Simulation summary

Task: estimate the r2SCAN+rVV10 shifted to the HSE06 gap result for K2AgSnCl8 (P-1).
Answer: RI (long-wavelength limit) 1.82, clamped-ion dielectric permittivity ε(∞) 3.33, RI at 589 nm 1.88, static electronic birefringence 0.187, birefringence at 589 nm 0.296 and direct absorption onset at α = 1 μm⁻¹ 1.67 eV

Q: What does r2SCAN+rVV10 shifted to the HSE06 gap give for rhombohedral BaOsCl6 (R-3m)?
A: The RI (long-wavelength limit) is 2.11, the clamped-ion dielectric permittivity ε(∞) is 4.45, the RI at 589 nm is 2.33, the static electronic birefringence is 0.042, the birefringence at 589 nm is 0.020 and the direct absorption onset at α = 1 μm⁻¹ is 1.73 eV.

Task: estimate the r2SCAN shifted to the HSE06 gap result for β-NaVO3 (Pnma).
Answer: RI (long-wavelength limit) 1.90, clamped-ion dielectric permittivity ε(∞) 3.62, RI at 589 nm 1.96, static electronic birefringence 0.131, birefringence at 589 nm 0.131 and reciprocal dispersive power 24
Measurements on NaVO3 (Pnma) find a refractive index of 1.78 (β, metamunirite, at 589 nm, least principal value).

Task: estimate the r2SCAN+rVV10 shifted to the HSE06 gap result for rhombohedral PbGeTe2 (R-3m).
Answer: RI (long-wavelength limit) 5.86, clamped-ion dielectric permittivity ε(∞) 34.3, RI at 589 nm 5.44, static electronic birefringence 0.192, birefringence at 589 nm 0.007 and direct absorption onset at α = 1 μm⁻¹ 1.03 eV